Simulation summary

pristine Co(0001), surface Co atom (bonded to H and 9 Co; level with the adsorbate-free surface's top heavy atom; one of 6 alike) beside reacted AsH3 (split into As (on Co) and 3 × H (on Co)), at a coverage of 1.19/nm² by r2SCAN ΔSCF on r2SCAN+rVV10 geometries (remark: its lab check passed, but had no case like this; its calibration, in a metal, may not carry over; other products may be lower; about the mean of a spin-split line) → Co 2p3/2 BE (vs. EF, one-point calibration to experiment) 778.38 eV
clean CoSi2(111) with the surface stacking sequence Si/Co/Si, surface Co atom (bonded to 7 Si, and to N of the adsorbate; 0.2 Å below the adsorbate-free surface's top heavy atom) beside intact adsorbed N2, at a coverage of 0.91/nm² by r2SCAN ΔSCF on r2SCAN+rVV10 geometries (remark: its lab check passed, but had no case like this; its calibration, in a metal, may not carry over) → Co 2p3/2 BE (vs. EF, one-point calibration to experiment) 778.65 eV